Calculated properties

Cu4TiTe4 [P-43m], temperature: 300 by Boltzmann equation in r2SCAN -> orientationally averaged κ_lat at 300 K from r2SCAN 5 W/m-K, lattice contribution to the thermal conductivity along the least conducting axis at 300 K, calculated by solving the BTE with the r²SCAN functional 5.01 W/m-K, lattice thermal conductivity anisotropy ratio κ_max/κ_min at 300 K (BTE, r2SCAN) 1.00, mean relative phonon linewidth at 300 K (BTE, r2SCAN) 1.7 %, relative coherence contribution to the lattice thermal conductivity at 300 K (BTE, r2SCAN) 2 %
F8 Li2 Pb1 Zr1 [I-4] by Boltzmann equation in r2SCAN -> orientationally averaged κ_lat at 300 K from r2SCAN 1.34 W/m-K
N2 S1 Th2 [P-3m1], temperature: 300 by Boltzmann equation in r2SCAN -> orientationally averaged κ_lat at 300 K from r2SCAN 17.1 W/m-K
Ge1 Pt1 Se1 [P213], temperature: 300 by Boltzmann equation in r2SCAN -> orientationally averaged κ_lat at 300 K from r2SCAN 17.3 W/m-K